First-principles data

hybrid DFT (HSE06) predicts that Pt4NiAg [P4/mmm] (remark: doubtful: it includes the strain energy of another functional's geometry) has an E_form of -0.15 eV atom⁻¹.
r²SCAN+rVV10 gives the (010) surface of CaMnF6 [C2/m] (5.7 Å film) (remark: doubtful: the result may have an error that comes from the set-up or the analysis) a maximum atom-resolved spin moment of 2.488 Bohr magnetons.
DFT (r2SCAN) gives Cd substituting for Zn in La4Pt3Zn [Pmm2] (1 in 4) a substitutional energy of 0.21 eV.
DFT (r2SCAN) predicts that the (10-10) surface of Mg3RuPd2Sn3 [P-62m] (19.7 Å film) has a mean nearest-neighbour (NN) spacing of 2.748 Å, a height difference between the highest and lowest nuclei in the film of 18.15 Å and a minimum interatomic distance of 2.676 Å.